1. MnN (space group No. 139), -1% biaxial strain in the (001) plane: HSE12 computed band-gap energy 0.00 eV
2. MgCl2, free-standing 2D crystal: TASK (remark: doubtful: the result may have an error that comes from the set-up or the analysis) computed band-gap energy 8.89 eV